DFT results

Mg2TaPd9 (P4/mmm), neutral H interstitial, 24-atom cell by GGA-PBEsol -> electronic DOS in a window of about ±0.4 eV centered on the Fermi energy 0.641 states/eV per atom
Sc2Ti2CBi2 (I4/mmm) by GGA-PBEsol -> electronic DOS in a window of about ±0.2 eV centered on the Fermi energy 0.688 states/eV per atom
CrZrCN (R3m), (11-20) surface, 6.3 Å film by HSE12s (remark: not the ground state) -> computed electronic band gap 0.0 eV
HfTa2NbC4 (R3m), (11-20) surface, 4.8 Å film by HSE -> electronic DOS in a window of about ±0.2 eV centered on the Fermi energy 0.327 states/eV per atom
Pt2AuSn4 (R-3m), Sn-site In (6-fold site), 1 in 16 by r2SCAN+SOC -> electronic DOS in a window of about ±0.4 eV centered on the Fermi energy 0.323 states/eV per atom
HgB2C8N8 (P-3m1) by r2SCAN+D3(BJ)+SOC -> V/N 16 A^3/atom
UAu2Al2 (Cmme), (110) surface, 8.5 Å film by GGA-PBEsol (remark: not the ground state) -> mean nearest-neighbor separation 2.637 Å, film thickness (nucleus to nucleus) 6.934 Å, shortest interatomic distance 2.452 Å
ThNiSi (I4_1md), (110) surface, 4.3 Å film by r²SCAN -> electron affinity (EA) 3.2 eV